rVV10 predicts that a two-dimensional structure of SnGeS2Se2 (P2_1/m, #11) (1 layer) has a cleavage energy of 0.38 J/m2. rVV10 gives a two-dimensional structure of NbNi2Te2Se (P2_1/m, #11) (2 layers) a cleavage energy of 0.48 J/m2.